Computed values

| crystal | system | functional | remark | ¹⁷O quadrupole coupling constant (C_Q) [MHz] | EFG asymmetry parameter η |
|---|---|---|---|---|---|
| amorphous InGaZnO4 | O atom (bonded to 2 In and 1 Ga; 2.60 Å from the defect) at an O vacancy (charge 0; the missing O was bonded to 3 In and 1 Zn; nearest metals In at 1.7 Å, Zn at 1.7 Å, In at 2.3 Å, In at 2.6 Å and Ga at 3.6 Å) | r²SCAN | such values missed their lab check; a learned potential made the glass | 6.15 | 0.52 |